Calculated properties

According to r2SCAN on r2SCAN+rVV10 geometries, a surface Si atom (bonded to 3 Si, and to O of the adsorbate; 0.3 Å below the adsorbate-free surface's top heavy atom; one of 2 alike) beside reacted MoO2Cl2 (split into ClMoO2 (on Si) and Cl (on Si)) on clean Si(100)-p(2×2) with buckled dimers (coverage 0.85 per nm²) (remark: other products may be lower) has a net Bader charge of the silicon atom in the ground state of 0.75 e, a q_Bader(Si) with the core hole (hole charge included) of -0.24 e and a highest minus lowest initial-state Si 2p3/2 core-level shift (CLS) among like atoms of 0.06 eV.